Calculated properties

crystal & space group & method & result \\
\hline
Li2PdO2 & P-4m2 & HSE06 & calculated E$_{gap}$ 1.8 eV \\
MgTaBO$_5$ & No. 15 & PBE & calculated density 5.79 g/cm³; cohesive energy 6.56 eV per atom \\
RbPd$_2$Tl & No. 65 & r2SCAN & calculated density 6.83 g/cm³; energy above the convex hull of competing phases 27 meV atom⁻¹; cohesive energy 2.93 eV per atom; density of states at the Fermi level 0.38 per eV per atom \\
KInI$_2$ & No. 166 & HSE06 & calculated direct band gap 3.13 eV \\
Na$_5$Ni$_3$F$_{18}$ & No. 5 & HSE06 & volume per atom 14 A^3/atom \\
La$_3$Os$_2$O$_{10}$ & No. 12 & r2SCAN & calculated density 8.04 g/cm³; energy above the convex hull of competing phases -32 meV atom⁻¹; cohesive energy 6.30 eV per atom \\
BrF & No. 36 & r2SCAN+rVV10 & magnetic moment 0.0 Bohr magnetons per atom \\
Zr5RuSn2 & I4/mcm & r2SCAN & calculated density 7.52 g/cm³; energy above the convex hull of competing phases 70 meV atom⁻¹; cohesive energy 5.69 eV per atom; density of states at the Fermi level 0.82 per eV per atom \\